non-crystalline Al$_{2}$O$_{3}$ with 7.2 surface OH groups per square nanometer, reaction OH* + Si(nBu)(OH)3 → C4H11O3Si* + H2O (Si(nBu)(OH)3 = butyltrihydroxysilane), 1.11 nm² of surface per supercell | r2SCAN+rVV10 (remark: one patch of a glass that a learned potential made; the slab has a lower form) | Bader charge of the reacting H atom at the transition state 0.63 e
amorphous HfO2 with 6.7 OH per nm², reaction CH3O3S* + H2O → MeSO3H + OH* at a full inhibitor layer of methanesulfonic acid (bound by MeSO3H + OH* → CH3SO3* + H2O; 4.2 per nm²), 1.19 nm² cell | r2SCAN+rVV10 (remark: one patch of a glass that a learned potential made) | Bader charge of the reacting H atom at the transition state 0.65 e
methylated a-SiO$_{2}$ representing SiOCH, with surface densities of 2.8 nm⁻² for Si-CH$_{3}$ and 1.4 nm⁻² for OH, reaction [C8H17O3P]H* + Ru(EtCp)2 → [C8H17O3P]Ru(EtCp)* + EtCpH (Ru(EtCp)2 = bis(ethylcyclopentadienyl)ruthenium) at a full inhibitor layer of octylphosphonic acid (bound by OctPO3H2 + OH* → PC8H18O3* + H2O; 0.7 per nm²), 1.45 nm² of surface per supercell | r2SCAN+rVV10 (remark: an unconfirmed saddle; one patch of a glass that a learned potential made; the slab may have a lower form) | Bader charge of the reacting H atom at the transition state 0.49 e | Bader charge of the reacting Ru atom at the transition state 0.80 e | Bader charge of the reacting C atom at the transition state -0.19 e
hydroxylated monoclinic ZrO2(-111), with 2.3 terminal OH, 2.3 bridging OH and 2.3 H2O per nm², reaction O-H* + Hf(NEtMe)4 → O-Hf(NEtMe)3* + HNEtMe (first ligand exchange), slab model with a 1.33 nm² lateral cell | r2SCAN+rVV10 (remark: the saddle covers only a later part of the step) | Bader charge of the reacting H atom at the transition state 0.49 e | Bader charge of the reacting Hf atom at the transition state 2.51 e | Bader charge of the reacting N atom at the transition state -1.19 e
non-crystalline TiO$_{2}$ with 4.1 surface OH groups per square nanometer, reaction O-H* + Ru(tmm)(CO)3 → O-Ru(CO)3(tmm·H)* (Ru(tmm)(CO)3 = tricarbonyl(trimethylenemethane)ruthenium) at a full inhibitor layer of ethanol (bound by EtOH + OH* → C2H5O* + H2O; 4.1 per nm²), less one molecule per cell,, 1.46 nm² of surface per supercell | r2SCAN+rVV10 (remark: one patch of a glass that a learned potential made) | Bader charge of the reacting H atom at the transition state 0.50 e | Bader charge of the reacting Ru atom at the transition state 1.03 e | Bader charge of the reacting C atom at the transition state -0.21 e
amorphous Si$_{3}$N$_{4}$ surface with 4.3 F atoms and 4.3 NH groups per nm², reaction N-H* + MoF6 → N-MoF5* + HF, 1.16 nm² of surface per supercell | r2SCAN+rVV10 (remark: one patch of a glass that a learned potential made; the slab has a lower form) | Bader charge of the reacting H atom at the transition state 0.63 e | Bader charge of the reacting Mo atom at the transition state 3.09 e | Bader charge of the reacting F atom at the transition state -0.69 e
O-terminated TiN(111) with 1 ML O on the sites of the next N layer and H on 1/3 of the O atoms, reaction O-H* + MoOF4 → O-MoF4(OH)*, 0.93 nm² of surface per supercell | r2SCAN+rVV10 | Bader charge of the reacting H atom at the transition state 0.66 e | Bader charge of the reacting Mo atom at the transition state 2.81 e
clean ruthenium (0001) surface, reaction CHO2* + H2O → HCOOH + OH* at a full inhibitor layer of HCOOH (bound by HCOOH → CHO2* + ½ H2; 7.6 per nm²), 1.57 nm² of surface per supercell | r2SCAN+rVV10 | Bader charge of the reacting H atom at the transition state 0.68 e